Computed values

Crystal	System	Theory	Remark	C_Q(¹⁷O) [MHz]
a-InGaZnO₄ (low density, 5.53 g/cc)	O atom (bonded to 1 Ga and 3 Zn; 2.78 Å from the defect) at an O vacancy (charge 0; the missing O was bonded to 2 In and 1 Ga; nearest metals In at 1.5 Å, Ga at 1.7 Å, In at 2.5 Å, Zn at 3.2 Å and In at 3.5 Å)	LAK on r²SCAN geometries	such values missed their lab check; a learned potential made the glass	-2.15